1. hexagonal BAs (P63/mmc, No. 194), 2D form, 3 layers thick: PBE EA 4.7 eV
2. TiAlGa2O6 (R3): PBE (remark: doubtful: it includes the strain energy of another functional's geometry) TiAl3O6–TiGa3O6 mixing energy (R3 endmembers as reference) 6.037 meV per atom
3. tetragonal lutetium scandium sulfide (LuScS2) (P4/mmm, No. 123): PBE density of states N(E) averaged over approximately EF ± 0.4 eV 0.490 states/eV per atom, ω_max(Γ) of the simulation cell 307.5 cm-1, ScS–LuS mixing energy (Fm-3m endmembers as reference) 4.126 meV per atom
4. monoclinic TiAl intermetallic (C2/m, No. 12), (001)-oriented surface, 13.0 Å thick: LDA electron work function 3.9 eV